Computed values

hybrid DFT (HSE06) gives N on O's site in amorphous InGaZnO4 (cooled at 270 K/ps) (at an O site originally bonded to Ga at 1.83 Å, Ga at 1.99 Å, In at 2.21 Å, In at 2.45 Å) (remark: a learned potential made the glass; not checked against measurements, and a related check on crystals missed; the RPA puts such levels lower in energy; one site in one model; may include the glass's own relaxation) a (-1/+1) charge transition level below the CBM of 1.07 eV.